First-principles data

Calculations on a neutral Ga atom on Si's site in H-terminated 3C-SiC(001)-(2×1) (1.52 nm² cell) with RPBE//r²SCAN+rVV10 (remark: r2SCAN+rVV10 missed its lab check; a carrier lies partly on the slab's underside) yield a segregation energy from the ninth atomic layer to the top atomic layer (negative if favourable) of -0.67 eV, a segregation energy from the ninth atomic layer to the third atomic layer (between the dimer rows) (negative if favourable) of 0.11 eV, a segregation energy from the ninth atomic layer to the third atomic layer (under a dimer row) (negative if favourable) of -0.03 eV and a segregation energy from the ninth atomic layer to the top atomic layer, with that site's H gone to the gas as ½ H2 (negative if favourable) of -0.99 eV.
Calculations on a Zn atom (bonded to 5 O at 1.93 to 2.30 Å) in amorphous In-Ga-Zn oxide (In:Ga:Zn = 1:2:1) (defect-free, quenched sample 7) with HSE06 on r²SCAN geometries (remark: such values missed their lab check; a learned potential made the glass) yield a quadrupole coupling C_Q of ⁶⁷Zn of 21.2 MHz.
With HSE, we obtain for La on Al's site in alpha-Al2O3 (R-3c) (in its lowest form at each charge) (remark: the supercell may bias an open shell's anisotropy; not checked against measurements) a change in formation energy at a hydrostatic volume change of -1.5% (charge +2, Fermi level at the valence band top) of 487 meV, a change in formation energy at a hydrostatic volume change of +1.5% (charge +2, Fermi level at the valence band top) of -481 meV, a change in formation energy at -2% biaxial strain in the (001) plane (charge +2, Fermi level at the valence band top) of 1240 meV, a change in formation energy at +2% biaxial strain in the (001) plane (charge +2, Fermi level at the valence band top) of -790 meV, a change in formation energy at -1% strain under uniaxial stress along [100] in the most favourable orientation (charge +2, Fermi level at the valence band top) of 180 meV and a change in formation energy at +1% strain under uniaxial stress along [100] in the most favourable orientation (charge +2, Fermi level at the valence band top) of -160 meV.
Calculations on Ce on Ge's site in diamond-cubic Ge (Fd-3m) with DD-RSH-CAM (remark: a charge may not be stable; a further charge may be stable; this method missed its lab check) yield a highest stable charge of 1 e.
Calculations on the band of the bend of GeH bonded to Ge and two Si (2 modes per cell) at the reacting site before the step CH3* + H* → CH4(g) (at two bonded surface atoms (Ge-CH3 and Ge-H)) on H-terminated Si(110) (apart from the reaction site) (1.3 nm² cell) with r²SCAN+rVV10 (remark: not checked against measurements) yield an infrared intensity (per cell, field normal to the surface) of 1.3 km/mol.
Calculations on a C atom (bonded to 3 H and C) of intact adsorbed BuPO3H2 on amorphous SiO₂ surface with F at an areal density of 4.1 atoms/nm² (coverage 0.69 per nm²) with PBEsol ΔSCF on r²SCAN+rVV10 geometries (remark: its lab check passed, but had no case like this; one small patch, and a learned potential made the glass; the surface is metastable, as it has a lower form) yield a core-level C 1s binding energy (from the vacuum level of the adsorbate-free surface, calibrated to one measured line) of 290.59 eV.
With ωB97M-V/SMD//B3LYP-D4 with no outer waters, we obtain for the aqueous species Au(C₂H₂N₃)₂⁻ (linear, singlet, ligand bound by 2 ring N; ligand, in any protonation state: 1,2,4-triazole) an intrinsic atomic orbital charge on Au of 0.46 e and a mean intrinsic atomic orbital charge per 1,2,4-triazole ligand of -0.73 e.
With r²SCAN, we obtain for an O atom (bonded to 2 In and 2 Zn; 3.59 Å from the defect) at an O vacancy (charge +2; the missing O was bonded to 3 In and 1 Zn; nearest metals In at 2.3 Å, In at 2.5 Å, In at 2.6 Å, In at 2.8 Å and Zn at 2.9 Å) in amorphous oxide of In and Zn in the atomic ratio 2:1 (remark: not checked against measurements; a learned potential made the glass; includes a lasting rearrangement of the glass; without the cell's charged background, about 0.2 eV higher per unit of positive charge; with the core hole its sign may differ) an initial-state O 1s binding-energy shift (relative to its element's mean in the defect-free film) of 0.00 eV and an initial-state O 1s binding-energy shift (relative to the same atom without the defect) of -0.52 eV.
Calculations on CH₃C(CH)OH adsorbed on Al/Cu-terminated η2-CuAl(001) (axes b < c < a) with rev-vdW-DF2 (remark: some starts fell apart, so it may be short-lived) yield a net Bader charge on the adsorbate of -0.92 e, a work function change on adsorption (one adsorbate per 1.23 nm²) of -0.27 eV and a highest harmonic wavenumber of the adsorbate of 3125 cm-1.
Calculations on a nearest-neighbor B_C–V_C pair in 4H-SiC (P6₃mc) (on the quasi-cubic site of C and the quasi-cubic site of C, net spin 0 μB at charge +1 and 1 μB at charge 0) with DD-r²SCAN + one-dimensional multiphonon theory with HSE06 coupling (remark: such values missed their lab check badly, and real capture can be far faster) yield a direct multiphonon capture cross-section at 300 K (hole capture at charge 0) of 2.7e-21 cm².
With r²SCAN, we obtain for a nearest-neighbor V_Se–Hᵢ pair in zinc-blende ZnSe (F4̄3m) (charge -1, C2v symmetry, local vibrational mode: the 2nd highest of 3, a bend or wag of H across its bonds to Zn and Zn) (remark: the cell may be too small) a harmonic wavenumber of 672 cm-1, a harmonic wavenumber (64-site cell, one k-point) of 667 cm-1 and a harmonic wavenumber (D in place of the defect's H) of 478 cm-1.
Calculations on the etch step *OH + *OH → *O + H2O(g) (H2O forming from OH and a neighbouring OH; once the site has reacted with 2 HCl) on unmodified (1̄11) face of monoclinic-phase ZrO₂ (1.33 nm² cell) with ωB97M-V//r²SCAN+rVV10 (remark: not checked against measurements; the initial surface may have a lower form) yield a reaction energy (to the separated products) of 2.94 eV and a reaction energy (to the adsorbed products, before desorption) of 0.91 eV.